{"compound": "Al3W on amorphous Al2O3", "method": "DFT-r2SCAN", "remark": "a learned potential made the glass; this method failed a lab check: effective work function on HfO₂", "effective work function [eV]": 3.81}
{"compound": "CaHf on amorphous ZrO2", "method": "DFT-r2SCAN", "remark": "a learned potential made the glass; this method failed a lab check: effective work function on HfO₂", "effective work function [eV]": 3.53}